First-principles data

When a Zn atom (neighbours O at 1.93, 1.99 and 2.00 Å; H at 1.65 Å; nearest metal Zn at 2.84 Å; 1.65 Å from the defect) at an O vacancy holding one H (charge -1; as H on metal; the missing O was bonded to 1 In, 1 Ga and 2 Zn; nearest metals Zn at 1.9 Å, Zn at 2.0 Å, Ga at 2.0 Å, In at 2.2 Å and Zn at 2.8 Å) in amorphous multicomponent oxide with In, Ga and Zn cations in a mole ratio of 1:3:6 is calculated with LAK ΔSCF on r2SCAN geometries (remark: not checked against measurements; a learned potential made the glass; it may ionize in a larger cell; metals trap two of the electrons, and in HSE06 such forms are almost never as stable as charge +1; without the cell's charged background, about 0.2 eV higher per unit of positive charge), the Zn 2p core-level binding energy shift relative to the Zn average in the defect-free film is 0.21 eV. When a Zn atom (neighbours O at 1.96, 2.04, 2.04 and 2.05 Å; nearest metal In at 3.07 Å; 2.5 Å from the defect) at interstitial H (charge +1; as a hydroxyl; nearest metals Zn at 2.5 Å, Zn at 2.5 Å, Zn at 2.6 Å, In at 2.7 Å and In at 3.2 Å) in amorphous In-Ga-Zn oxide (In:Ga:Zn = 2:1:3) is calculated with r2SCAN ΔSCF (remark: not checked against measurements; a learned potential made the glass; includes a lasting rearrangement of the glass; without the cell's charged background, about 0.2 eV higher per unit of positive charge), the Zn 2p core-level binding energy shift relative to the Zn average in the defect-free film is 0.57 eV. When a Zn atom (with a share of the trapped electrons; neighbours O at 1.94 and 1.94 Å; nearest metal Ga at 2.47 Å; 1.29 Å from the defect) at an O vacancy (charge 0; the missing O was bonded to 1 Ga and 2 Zn; nearest metals Zn at 1.3 Å, Ga at 1.6 Å, Zn at 2.2 Å, Zn at 3.4 Å and Ga at 3.4 Å) in a-Ga-Zn-O (cation ratio Ga:Zn = 1:2) is calculated with LAK ΔSCF on r2SCAN geometries (remark: not checked against measurements; a learned potential made the glass), the Zn 2p core-level binding energy shift relative to the Zn average in the defect-free film is 0.03 eV. When a Zn atom (neighbours O at 1.88, 1.91, 2.03 and 2.17 Å; nearest metal In at 3.05 Å; 3.6 Å from the defect) at an O vacancy (charge +2; the missing O was bonded to 3 In; nearest metals In at 2.1 Å, In at 2.5 Å, In at 2.8 Å, Zn at 3.0 Å and Zn at 3.3 Å) in amorphous In-Zn oxide (In:Zn = 2:1) is calculated with r2SCAN ΔSCF (remark: not checked against measurements; a learned potential made the glass; includes a lasting rearrangement of the glass; without the cell's charged background, about 0.2 eV higher per unit of positive charge), the Zn 2p core-level binding energy shift relative to the Zn average in the defect-free film is 0.08 eV. When a Zn atom (with a share of the trapped electrons; neighbours O at 1.93 and 2.05 Å; nearest metal Zn at 2.37 Å; 1.65 Å from the defect) at an O vacancy with one H 3.2 Å away (charge -1; as H on metal; the missing O was bonded to 4 Zn; the metals nearest to the vacant site are Zn at 1.5 Å, Zn at 1.6 Å, Zn at 2.0 Å, Zn at 2.7 Å and Zn at 3.2 Å) in a-In-Zn-O (cation ratio In:Zn = 1:3) is calculated with LAK ΔSCF on r2SCAN geometries (remark: not checked against measurements; a learned potential made the glass; it may ionize in a larger cell; metals trap two of the electrons, and in HSE06 such forms are almost never as stable as charge +1; without the cell's charged background, about 0.2 eV higher per unit of positive charge), the Zn 2p core-level binding energy shift relative to the Zn average in the defect-free film is 0.24 eV. When a Zn atom (neighbours O at 1.85, 1.96 and 2.04 Å; H at 1.65 Å; nearest metal Zn at 2.68 Å; 1.65 Å from the defect) at an O vacancy holding one H (charge +1; as H on metal; the missing O was bonded to 1 In, 1 Ga and 2 Zn; nearest metals Zn at 1.9 Å, Zn at 2.0 Å, Ga at 2.1 Å, In at 2.4 Å and In at 3.3 Å) in amorphous multicomponent oxide with In, Ga and Zn cations in a mole ratio of 2:3:1 is calculated with r2SCAN ΔSCF (remark: not checked against measurements; a learned potential made the glass; without the cell's charged background, about 0.2 eV higher per unit of positive charge), the Zn 2p core-level binding energy shift relative to the Zn average in the defect-free film is 0.22 eV. When a Zn atom (with a share of the trapped electrons; neighbours O at 1.89, 2.04 and 2.07 Å; nearest metal In at 2.56 Å; 2.62 Å from the defect) at interstitial H (charge -1; as a hydroxyl; nearest metals Zn at 2.6 Å, Zn at 2.7 Å, In at 2.7 Å, Ga at 3.0 Å and Zn at 3.2 Å) in amorphous multicomponent oxide with In, Ga and Zn cations in a mole ratio of 2:1:2 is calculated with r2SCAN ΔSCF (remark: not checked against measurements; a learned potential made the glass; it may ionize in a larger cell; metals trap two of the electrons, and in HSE06 such forms are almost never as stable as charge +1; includes a lasting rearrangement of the glass; without the cell's charged background, about 0.2 eV higher per unit of positive charge), the Zn 2p core-level binding energy shift relative to the Zn average in the defect-free film is 0.03 eV. When a Zn atom (neighbours O at 1.90, 1.93, 1.98 and 2.10 Å; nearest metal Ga at 2.81 Å) in amorphous In-Ga-Zn oxide (In:Ga:Zn = 1:3:2) (defect-free, quenched sample 6) is calculated with r2SCAN ΔSCF (remark: not checked against measurements; a learned potential made the glass), the Zn 2p core-level binding energy shift relative to the Zn average in the defect-free film is 0.03 eV. When a Zn atom (neighbours O at 1.93, 1.94 and 2.02 Å; H at 1.69 Å; nearest metal Zn at 2.70 Å; 1.69 Å from the defect) at an O vacancy holding one H (charge +1; as H on metal; the missing O was bonded to 1 In and 3 Zn; nearest metals Zn at 2.0 Å, Zn at 2.2 Å, In at 2.6 Å, Zn at 2.7 Å and Zn at 3.2 Å) in a-In-Zn-O (cation ratio In:Zn = 1:5) is calculated with LAK ΔSCF on r2SCAN geometries (remark: not checked against measurements; a learned potential made the glass; without the cell's charged background, about 0.2 eV higher per unit of positive charge), the Zn 2p core-level binding energy shift relative to the Zn average in the defect-free film is 0.06 eV. We ran r2SCAN ΔSCF on a Zn atom (with a share of the trapped electrons; neighbours O at 1.92, 2.07 and 2.34 Å; nearest metal In at 2.53 Å; 4.04 Å from the defect) at interstitial H (charge -1; as a hydroxyl; nearest metals Zn at 2.3 Å, Zn at 2.4 Å, Ga at 2.6 Å, Zn at 2.8 Å and Ga at 3.1 Å) in amorphous In-Ga-Zn oxide (In:Ga:Zn = 1:2:1) (remark: not checked against measurements; a learned potential made the glass; metals trap two of the electrons, and in HSE06 such forms are almost never as stable as charge +1; without the cell's charged background, about 0.2 eV higher per unit of positive charge) and found that its Zn 2p core-level binding energy shift relative to the Zn average in the defect-free film is 0.19 eV. When a Zn atom (neighbours O at 1.83, 1.93 and 2.02 Å; nearest metal In at 3.19 Å; 2.32 Å from the defect) at an O vacancy (charge +2; the missing O was bonded to 2 In and 2 Zn; nearest metals Zn at 2.3 Å, In at 2.3 Å, In at 2.3 Å, Zn at 2.8 Å and Zn at 3.2 Å) in amorphous In-Ga-Zn oxide (In:Ga:Zn = 1:1:2) is calculated with r2SCAN ΔSCF (remark: not checked against measurements; a learned potential made the glass; without the cell's charged background, about 0.2 eV higher per unit of positive charge), the Zn 2p core-level binding energy shift relative to the Zn average in the defect-free film is 0.89 eV. We ran r2SCAN ΔSCF on a Zn atom (neighbours O at 1.93, 2.00, 2.03 and 2.07 Å; nearest metal Ga at 2.83 Å) in a-Ga-Zn-O (cation ratio Ga:Zn = 5:1) (no defects, quench #4) (remark: not checked against measurements; a learned potential made the glass) and found that its Zn 2p core-level binding energy shift relative to the Zn average in the defect-free film is 0.11 eV. When a Zn atom (neighbours O at 1.92, 1.94, 2.01 and 2.11 Å; nearest metal Zn at 2.67 Å; 2.46 Å from the defect) at an O vacancy (charge +2; the missing O was bonded to 5 Zn; nearest metals Zn at 2.0 Å, Zn at 2.1 Å, Zn at 2.1 Å, Zn at 2.5 Å and Zn at 2.5 Å) in amorphous In-Zn oxide (In:Zn = 1:2) is calculated with r2SCAN ΔSCF (remark: not checked against measurements; a learned potential made the glass; includes a lasting rearrangement of the glass; without the cell's charged background, about 0.2 eV higher per unit of positive charge), the Zn 2p core-level binding energy shift relative to the Zn average in the defect-free film is -0.18 eV. When a Zn atom (neighbours O at 1.95, 1.95 and 2.04 Å; H at 1.59 Å; nearest metal Zn at 2.98 Å; 1.59 Å from the defect) at interstitial H (charge -1; as H on metal; nearest metals Zn at 1.6 Å, Ga at 2.1 Å, Ga at 2.4 Å, Zn at 3.0 Å and Zn at 3.1 Å) in amorphous Ga-Zn oxide (Ga:Zn = 1:1) is calculated with HSE06 ΔSCF on r2SCAN geometries (remark: not checked against measurements; a learned potential made the glass; usually not the lowest form at this charge; without the cell's charged background, about 0.2 eV higher per unit of positive charge), the Zn 2p core-level binding energy shift relative to the Zn average in the defect-free film is -0.47 eV. When a Zn atom (bonded to 3 O at 1.94 to 2.05 Å and 1 N at 2.21 Å; bonded to the added N; 0.3 Å into the amorphous InGaZn4O7 from the interface) at an O vacancy with 2 N in place of 2 O beside it (charge +5; spin moment 1 μB; 0.9 Å into the amorphous Al2O3 from the interface) in a stack of amorphous Al2O3 film on amorphous InGaZn4O7 is calculated with HSE06 ΔSCF (remark: atoms' shifts narrowly missed their lab check; one small model of the interface; the mean of any spin-split line; includes a wider rearrangement of the stack; atoms move off their sites), the change in the same atom's Zn 2p binding energy on introducing the defect is 1.49 eV. When a Zn atom (neighbours O at 1.96, 1.96 and 2.15 Å; H at 1.73 Å; nearest metal Zn at 2.63 Å; 1.73 Å from the defect) at an O vacancy with one H 4.3 Å away (charge +1; as H on metal; the missing O was bonded to 2 In and 1 Ga; the metals nearest to the vacant site are Ga at 1.9 Å, In at 2.4 Å, In at 2.9 Å, Zn at 3.3 Å and Zn at 4.0 Å) in reduced-density amorphous InGaZnO4 (ρ = 4.75 g cm⁻³) is calculated with LAK ΔSCF on r2SCAN geometries (remark: not checked against measurements; a learned potential made the glass; without the cell's charged background, about 0.2 eV higher per unit of positive charge), the Zn 2p core-level binding energy shift relative to the Zn average in the defect-free film is 0.61 eV. When a Zn atom (neighbours O at 1.92, 1.99 and 2.00 Å; H at 1.78 Å; nearest metal In at 2.90 Å; 1.78 Å from the defect) at interstitial H (charge -1; as H on metal; nearest metals Zn at 1.8 Å, In at 1.9 Å, Ga at 2.9 Å, Zn at 2.9 Å and In at 3.1 Å) in amorphous multicomponent oxide with In, Ga and Zn cations in a mole ratio of 1:4:1 is calculated with LAK ΔSCF on r2SCAN geometries (remark: not checked against measurements; a learned potential made the glass; usually not the lowest form at this charge; without the cell's charged background, about 0.2 eV higher per unit of positive charge), the Zn 2p core-level binding energy shift relative to the Zn average in the defect-free film is -0.01 eV. We ran HSE06 ΔSCF on r2SCAN geometries on a Zn atom (neighbours O at 1.95, 2.02 and 2.03 Å; H at 1.75 Å; nearest metal In at 2.93 Å; 1.74 Å from the defect) at an O vacancy holding one H (charge -1; as H on metal; the missing O was bonded to 1 In and 3 Zn; nearest metals Zn at 1.7 Å, Zn at 1.9 Å, In at 2.0 Å, Zn at 2.1 Å and Zn at 3.3 Å) in amorphous In-Ga-Zn oxide (In:Ga:Zn = 3:1:2) (remark: not checked against measurements; a learned potential made the glass; it may ionize in a larger cell; metals trap two of the electrons, and in HSE06 such forms are almost never as stable as charge +1; without the cell's charged background, about 0.2 eV higher per unit of positive charge) and found that its Zn 2p core-level binding energy shift relative to the Zn average in the defect-free film is 0.07 eV. We ran HSE06 ΔSCF on r2SCAN geometries on a Zn atom (neighbours O at 1.86, 1.90 and 1.99 Å; nearest metal Zn at 2.85 Å; 2.22 Å from the defect) at an O vacancy (charge +2; the missing O was bonded to 1 Ga and 3 Zn; nearest metals Zn at 2.2 Å, Zn at 2.4 Å, Zn at 2.8 Å, Ga at 2.9 Å and Ga at 3.1 Å) in a-Ga-Zn-O (cation ratio Ga:Zn = 1:5) (remark: not checked against measurements; a learned potential made the glass; includes a lasting rearrangement of the glass; without the cell's charged background, about 0.2 eV higher per unit of positive charge) and found that its Zn 2p core-level binding energy shift relative to the Zn average in the defect-free film is 1.43 eV. We ran r2SCAN ΔSCF on a Zn atom (neighbours O at 1.94, 1.99, 2.08 and 2.17 Å; H at 1.85 Å; nearest metal In at 3.08 Å; 1.85 Å from the defect) at interstitial H (charge -1; as H on metal; nearest metals Zn at 1.8 Å, In at 1.9 Å, Ga at 2.6 Å, Ga at 3.0 Å and In at 3.0 Å) in amorphous multicomponent oxide with In, Ga and Zn cations in a mole ratio of 3:2:1 (remark: not checked against measurements; a learned potential made the glass; usually not the lowest form at this charge; without the cell's charged background, about 0.2 eV higher per unit of positive charge) and found that its Zn 2p core-level binding energy shift relative to the Zn average in the defect-free film is -0.14 eV. When a Zn atom (bonded to 3 O at 1.99 to 2.06 Å and 1 N at 2.00 Å; bonded to the added N; 7.0 Å into the amorphous InGaZn4O7 from the interface) at N on O's site with added H (charge 0; 6.8 Å into the amorphous InGaZn4O7 from the interface) in a stack of amorphous HfO2 film on amorphous InGaZn4O7 is calculated with PBEsol ΔSCF on HSE06 geometries (remark: atoms' shifts narrowly missed their lab check; one small model of the interface), the change in the same atom's Zn 2p binding energy on introducing the defect is -0.03 eV, the Zn 2p initial-state shift referenced to the same atom without the defect is 0.11 eV and the core-hole screening contribution to the Zn 2p shift with respect to the same atom in the absence of the defect is -0.14 eV. We ran PBEsol ΔSCF on r2SCAN geometries on a Sc(Zn) center in zinc blende SZn (charge +1, atom: Zn with 4 S at 2.31 to 2.38 Å, 3.9 Å from the defect) (remark: such values missed their lab check, which had only other elements) and found that its Zn 2p XPS chemical shift relative to the defect-free host is 0.41 eV. When the (Zn(Ga)–Si(Ga)) defect complex in zinc blende AsGa (charge 0, atom: Zn with 4 As at 2.43 to 2.48 Å, part of the defect) is calculated with r2SCAN ΔSCF (remark: such values missed their lab check, which had only other elements; one k-point can split like atoms by about 0.3 eV), the Zn 2p core-level shift with respect to Zn_Ga in the -1 charge state is 0.29 eV, the initial-state Zn 2p binding-energy shift with respect to the Zn_Ga defect with charge -1 is 0.29 eV and the core-hole screening contribution to the Zn 2p binding-energy shift with respect to substitutional Zn_Ga with charge -1 is 0.00 eV. When a Zn atom (with a share of the trapped electrons; neighbours O at 1.89, 2.02 and 2.09 Å; nearest metal In at 2.63 Å; 2.06 Å from the defect) at an O vacancy with one H 2.0 Å away (charge -1; as H on metal; the missing O was bonded to 1 In and 3 Zn; the metals nearest to the vacant site are In at 1.6 Å, Zn at 1.9 Å, Zn at 2.1 Å, Zn at 2.6 Å and Zn at 3.3 Å) in a-In-Zn-O (cation ratio In:Zn = 1:1) is calculated with HSE06 ΔSCF on r2SCAN geometries (remark: not checked against measurements; a learned potential made the glass; it may ionize in a larger cell; metals trap two of the electrons, and in HSE06 such forms are almost never as stable as charge +1; without the cell's charged background, about 0.2 eV higher per unit of positive charge), the Zn 2p core-level binding energy shift relative to the Zn average in the defect-free film is -0.36 eV.